DFT results

r²SCAN predicts that NbZrB₂ [#38] has a ΔE_f of -0.79 eV atom⁻¹.

phonons alone in r²SCAN, at 300 K predicts that RuSc₂Si₂ [#12] has an electron mean free path λ at room temperature (r2SCAN) of 3.5 nm.